DFT (r2SCAN) gives an In atom (neighbours O at 2.06, 2.10, 2.14, 2.19 and 2.45 Å; nearest metal In at 3.09 Å; 2.26 Å from the defect) at an O vacancy (charge +2; the missing O was bonded to 3 In; nearest metals In at 2.3 Å, In at 2.5 Å, In at 2.8 Å, In at 3.0 Å and In at 3.1 Å) in amorphous phase of In-Ga-Zn-O with 4:1:1 cation stoichiometry (remark: not checked against measurements; a learned potential made the glass; without the cell's charged background, about 0.2 eV higher per unit of positive charge; with the core hole its sign may differ) an initial-state ΔBE(In 1s) vs. the In mean in the defect-free film of 0.75 eV and an initial-state In 1s core-level binding energy shift relative to the same atom in the defect-free structure of 0.70 eV.

r2SCAN ΔSCF predicts that a metal with a share of the trapped electrons at an O vacancy (charge 0) in a-Ga2O3 (remark: not checked against measurements; a learned potential made the glass; some sites include a lasting rearrangement of the glass) has a Ga 2p core-level shift (CLS) averaged over 62 Ga sites and referenced to the mean Ga binding energy in the defect-free film of -0.35 eV, a minimum Ga 2p core-level shift (CLS) across 62 Ga sites, referenced to the mean Ga binding energy in the defect-free film of -0.96 eV, a shift in Ga 2p core-electron binding energy (ΔCEBE) from the Ga average of the film without defects, maximum of 62 gallium sites of 0.24 eV, a 1σ spread of the Ga 2p core-level binding-energy shift over 62 sites where that atom is Ga of 0.31 eV, an average Ga 2p binding energy shift of the 41 Ga atoms coordinated by 3 O, with respect to the Ga average in the defect-free film of -0.31 eV and an average Ga 2p binding energy shift of the 19 Ga atoms coordinated by 4 O, with respect to the Ga average in the defect-free film of -0.42 eV.

HSE06-D3(BJ)//r2SCAN+rVV10 with a ωB97M-V cluster correction predicts that the reaction N-SiH2(SiH3)* + NH3 → N-SiH2(NH2)* + SiH4 (co-reactant's ligand exchange; following N-H* + Si3H8 → N-SiH2(SiH3)* + SiH4; the grafted Si is bonded to one NH of the surface) on β-Si3N4(0001) with 6.0 NH2 and 6.0 NH per nm² (1.50 nm² cell) (remark: not checked against measurements) has an adsorption energy E_ads of the reactant (negative = exothermic) of -0.36 eV, an energy of the separated products relative to the separated reactants of -0.61 eV, an energy of the adsorbed products relative to the separated reactants, prior to desorption of -0.87 eV and an energy of desorption of the volatile reaction product of 0.25 eV.

PBEsol ΔSCF on r2SCAN geometries gives an Al atom (bonded to 4 O at 1.75 to 1.82 Å; 3.1 Å into the amorphous Al2O3 from the electrode's outer plane) in a stack of amorphous Al2O3 sandwiched between two Mo(110) electrodes (remark: atoms' shifts narrowly missed their lab check; one small model of the interface; the stack has a lower, rebuilt form; the shift's zero is unsure by a few tenths of an eV; the frozen core made Al's shifts 12% off in test molecules) an E_B − ⟨E_B⟩ for Al 2p (average taken in amorphous Al2O3, 3–5.5 Å from the metal) of 0.07 eV, an initial-state contribution to the Al 2p core-level shift relative to the mean line in the amorphous Al2O3 at 3 to 5.5 Å from the metal of 0.17 eV and a final-state part of the Al 2p CLS (vs. a-Al2O3 mean, 3–5.5 Å from the metal) of -0.10 eV.